Calculated properties

Compound  System  Theory  Remark  Result
thermal ALD of NiSi on Ni/Si-terminated NiSi(010) (axes b < a < c) from Ni(iPr-amd)2, then SiH3N(CH3)2  doses: 10 Pa for 2 s then 100 Pa for 10 s, with 5 s purges, iPr-amd: N,N'-diisopropylacetamidinate  a mean-field microkinetic model on optB88-vdW//rev-vdW-DF2 (worse than guessing on published processes)  this model missed its lab check; growth from the precursor alone may be false; the precursor already loosens a ligand as it lands; the model has no sink for the precursor's carbon, so any that stays limits growth; no growth of NiSi, with solid Si3N4 favoured; that may be false, as this functional puts deposition too far uphill  net GPC (Ni, 100 °C) 0.00 atoms/nm²; net GPC (Si, 100 °C) 0.00 atoms/nm²; net GPC (Ni, 200 °C) 0.00 atoms/nm²; net GPC (Si, 200 °C) 0.00 atoms/nm²
thermal ALD of Ni on Ni(111) from Ni(tmeda)Cl2, then AlH3(N(CH3)3)  doses: 10 Pa for 2 s then 100 Pa for 10 s, with 5 s purges, tmeda: tetramethylethylenediamine  a mean-field microkinetic model on r²SCAN+rVV10//rev-vdW-DF2 (worse than guessing on published processes)  this model missed its lab check; the model has no sink for the precursor's carbon, so any that stays limits growth; the precursor may be bound too weakly, as this method favours another spin; growth, off the film's composition, with solid C favoured; the co-reactant alone keeps depositing its own metal  net GPC (Ni, 200 °C) 0.41 atoms/nm²